First-principles data

LAK ΔSCF on r²SCAN geometries run on low-density a-InGaZnO4 (ρ = 5.53 g/cm³), defect-free quenched configuration #2 (remark: such values missed their lab check; a learned potential made the glass) finished: change in the average core-level separation Eb(O 1s) − Eb(In 3d) compared with the In2O3 crystal = 0.25 eV, change in the mean core-level separation Eb(O 1s) − Eb(Ga 2p) compared with the β-Ga2O3 crystal = -0.19 eV, change in the average core-level separation Eb(O 1s) − Eb(Zn 2p) compared with the ZnO crystal = -0.30 eV